First-principles data

With MACE-MPA-0+D3(BJ) (machine-learned potential), we obtain for Zn2SnSiO6 (R3) (+1% biaxial strain in the (0001) plane) a strain energy per atom of 2.597 meV per atom and a mean in-plane stress (negative in compression) of 3.957 GPa.

With MACE-MPA-0 (machine-learned potential), we obtain for anti-CdCl2-type Cs2O (R-3m) (-3.6% biaxial strain in the (0001) plane, other dimensions held) a strain energy per atom of 10.67 meV per atom and a mean in-plane stress (negative in compression) of -1.329 GPa.